Computed values

Within HSEsol, SnNaN (space group P63mc, No. 186) is found to have a total magnetic moment per atom of 0.00 μB/atom.
ZnTl3Br5 (space group Pnma, No. 62) was studied in r²SCAN+rVV10, where its total magnetic moment per atom equals 0.00 μB/atom.